When Ni(Me-amd)2 adsorbed on Al/Ni-terminated NiAl(110) precovered with 1.8 CH3CH(CH2)CH3 per nm² (1.64 nm² cell, Me-amd: N,N'-dimethylacetamidinate) is calculated with optB88-vdW//rev-vdW-DF2 (remark: the same calculation in rev-vdW-DF2 missed its lab check on clean surfaces), the adsorption energy ΔE_ads (exothermic negative) is -3.86 eV and the change in adsorption energy relative to the clean surface (positive = weaker binding) is -0.35 eV.
We ran r2SCAN+rVV10//rev-vdW-DF2 on CH3 adsorbed on Ir(111) already carrying 2.9 CH2CHCH2 adsorbates per square nanometre (1.03 nm² cell) (remark: the same calculation in rev-vdW-DF2 missed its lab check on clean surfaces) and found that its adsorption energy ΔE_ads (exothermic negative) is -2.01 eV and its change in adsorption energy relative to the clean surface (positive = weaker binding) is 0.15 eV.
When EtSH adsorbed on AlN(10-10), with one NH2 on each top Al and one H on each top N (coverage 1.08 per nm², intact) is calculated with RPBE-D3//r2SCAN+rVV10 (remark: not checked against measurements), the adsorbate binding energy E_b (more negative = stronger binding) is -0.47 eV.
When SiHMe3 adsorbed on fluorinated bixbyite Y2O3(111), with 3.1 bridging F per nm² (coverage 0.52 per nm², intact) is calculated with HSE06-D3//r2SCAN+rVV10 (remark: not checked against measurements), the adsorbate binding energy E_b (more negative = stronger binding) is -1.14 eV.
When Si2H6/Si-covered δ-Ni2Si(100) (b < a < c, Ni-terminated, 13.4 Si/nm²) (1.05 nm² cell) is calculated with r2SCAN+rVV10//rev-vdW-DF2 (remark: the same calculation in rev-vdW-DF2 missed its lab check on clean surfaces), the adsorption energy ΔE_ads (exothermic negative) is -0.44 eV.
When Co(CO)3(NO) adsorbed on Co/Si-terminated CoSi2(110) is calculated with rev-vdW-DF2 (remark: this method missed its lab check; a bond is so stretched that an adsorbate may be little more than its pieces; a ligand is bound by another atom than usual), the adsorption energy ΔE_ads (exothermic negative) is -2.38 eV and the energy of formation from Co(s), CH4(g), H2O(g), NH3(g) and H2(g) is 6.22 eV.
We ran RPBE-D3//r2SCAN+rVV10 on adsorbed MoCl5 on hydroxylated bixbyite-type In2O3(111), 3.4 bridging OH/nm² (coverage 0.56 per nm², intact) (remark: not checked against measurements; partly dissociated, with a bond stretched by over 18%; at best metastable, as a reacted form is lower in r2SCAN+rVV10; a bond of the surface opens) and found that its adsorbate binding energy E_b (more negative = stronger binding) is -3.08 eV.
We ran HSE06-D3//r2SCAN+rVV10 on hexafluoroacetylacetone (enol) adsorbed on Si(111), with one CH3 on each top Si atom (coverage 0.87 per nm², intact) (remark: not checked against measurements) and found that its adsorbate binding energy E_b (more negative = stronger binding) is -0.38 eV.
When Ru(EtCp)2 adsorbed on Ru(10-15) precovered with 5.9 CO per nm² (1.69 nm² cell) is calculated with r2SCAN+rVV10//rev-vdW-DF2 (remark: the same calculation in rev-vdW-DF2 missed its lab check on clean surfaces; an adsorbate's ring lies on the surface, and has nearly left its metal), the adsorption energy ΔE_ads (exothermic negative) is -3.43 eV and the change in adsorption energy relative to the clean surface (positive = weaker binding) is 0.21 eV.
When HCl adsorbed on an aluminum-terminated Al3Ta(110) slab precovered with 9.3 carbon atoms per nm² (1.4 nm² cell) is calculated with RPBE//rev-vdW-DF2 (remark: the same calculation in rev-vdW-DF2 missed its lab check on clean surfaces; the surface itself rearranges; an adsorbed state may be short-lived; the layer has a lower arrangement that the search missed; the search may have missed a lower arrangement of the layer; may include a further rebuilding of the surface), the adsorption energy ΔE_ads (exothermic negative) is -0.04 eV and the change in adsorption energy relative to the clean surface (positive = weaker binding) is 0.01 eV.
We ran optB88-vdW//rev-vdW-DF2 on Al(N(CH3)2)3 adsorbed on Al-terminated RuAl(100) precovered with 1.9 acac per nm² (1.61 nm² cell, acac: acetylacetonate) (remark: the same calculation in rev-vdW-DF2 missed its lab check on clean surfaces) and found that its adsorption energy ΔE_ads (exothermic negative) is -3.15 eV and its change in adsorption energy relative to the clean surface (positive = weaker binding) is -0.09 eV.
When SiHCl3 on the hydroxylated (0001) surface of hexagonal La2O3 carrying 10.0 OH groups per nm² (coverage 0.83 per nm², intact) is calculated with HSE06-D3//r2SCAN+rVV10 (remark: not checked against measurements; one of several forms of this termination; the surface is metastable, as it has a lower form; at best metastable, as a reacted form is lower in r2SCAN+rVV10), the adsorbate binding energy E_b (more negative = stronger binding) is -2.52 eV.
We ran ωB97M-V//r2SCAN+rVV10 on B2H6 adsorbed on bare In0.5Ga0.5As(110) (coverage 0.69 per nm², intact) (remark: the same calculation in r2SCAN+rVV10 missed its lab check; the alloy is an ordered stand-in) and found that its adsorbate binding energy E_b (more negative = stronger binding) is -0.40 eV.
We ran r2SCAN+rVV10 on Zr(NMe2)4 adsorbed on amorphous HfO2 with 6.7 F per nm² (coverage 0.84 per nm², intact) (remark: not checked against measurements; one small patch, and a learned potential made the glass; the surface is metastable, as it has a lower form) and found that its adsorbate binding energy E_b (more negative = stronger binding) is -3.00 eV.
When SiH(NMe2)3 adsorbed on bare InP(110) (coverage 0.68 per nm², intact) is calculated with rev-vdW-DF2//r2SCAN+rVV10 (remark: the same calculation in r2SCAN+rVV10 missed its lab check), the adsorbate binding energy E_b (more negative = stronger binding) is -0.89 eV.
We ran r2SCAN+rVV10//rev-vdW-DF2 on H2O2 adsorbed on Mo(110) already carrying 8.9 Cl adatoms per square nanometre (1.12 nm² cell) (remark: the same calculation in rev-vdW-DF2 missed its lab check on clean surfaces; an adsorbed state may be short-lived; only a state on top of the layer, and a chemisorbed one may have been missed) and found that its adsorption energy ΔE_ads (exothermic negative) is -0.27 eV.
We ran RPBE-D3//r2SCAN+rVV10 on N2H4/hydroxylated wz-ZnO(0001) with a bridging OH coverage of 5.6 nm⁻² (coverage 0.92 per nm², intact) (remark: not checked against measurements; the slab has an unscreened polarization field; a bond of the surface opens) and found that its adsorbate binding energy E_b (more negative = stronger binding) is -1.78 eV.
We ran r2SCAN+rVV10 on ZrCl4 adsorbate on fluorinated anatase TiO2(001), σ(terminal F) = 4.7 nm⁻² (coverage 0.78 per nm², intact) (remark: not checked against measurements; the real surface's reconstruction is left out) and found that its adsorbate binding energy E_b (more negative = stronger binding) is -2.19 eV.
We ran r2SCAN+rVV10 on HfCp2Cl2 adsorbed on bare RuO2(110) (coverage 0.85 per nm², intact) (remark: this method missed its lab check; partly dissociated, with a bond stretched by over 18%; the slab's magnetism is unchecked; the slab's magnetism is probably much exaggerated; at best metastable, as a reacted form is lower in r2SCAN+rVV10) and found that its adsorbate binding energy E_b (more negative = stronger binding) is -2.51 eV.
We ran optB88-vdW//rev-vdW-DF2 on SiCl4 on Co/Si-terminated CoSi(100) with preadsorbed Cp (1.9 nm⁻²) (1.56 nm² cell) (remark: the same calculation in rev-vdW-DF2 missed its lab check on clean surfaces) and found that its adsorption energy ΔE_ads (exothermic negative) is -0.83 eV.
We ran rev-vdW-DF2 on AlCl on Rh(111) in the presence of 9.9 nm⁻² of preadsorbed AlCl (1.01 nm² cell) (remark: this method missed its lab check on clean surfaces; the layer rearranges into a higher form than its reference, and a lower one may exist) and found that its adsorption energy ΔE_ads (exothermic negative) is -1.19 eV and its change in adsorption energy relative to the clean surface (positive = weaker binding) is 2.14 eV.
When adsorbed SiCl4 on the silicon-terminated (110) surface of Mo3Si already bearing 3.0 CO per square nanometer (1.35 nm² cell) is calculated with optB88-vdW//rev-vdW-DF2 (remark: the same calculation in rev-vdW-DF2 missed its lab check on clean surfaces), the adsorption energy ΔE_ads (exothermic negative) is -0.60 eV and the change in adsorption energy relative to the clean surface (positive = weaker binding) is -0.06 eV.
When CH3NCH2/Mo5Si3(110) (Si-terminated) is calculated with rev-vdW-DF2 (remark: this method missed its lab check), the adsorption energy ΔE_ads (exothermic negative) is -2.30 eV and the E_form (ref. CH4(g), NH3(g), H2(g)) is 0.81 eV.
We ran r2SCAN+rVV10 on pyridine adsorbed on bare 4H-SiC(11-20) (coverage 0.93 per nm², intact) (remark: this method missed its lab check) and found that its adsorbate binding energy E_b (more negative = stronger binding) is -3.72 eV.